DFT results

Compound; Space group; System; Method; Result
Pt₂Mo; Immm; (001) face, 16.5 Å film; optB88-vdW; work function φ 5.70 eV
PdRb₂I₂Br₄; I4/mmm; neutral bromine vacancy defect, 36-atom cell; AM05; "total magnetization of the cell 1 μ_B; maximum spin magnetic moment on a single atom 0.395 μ_B"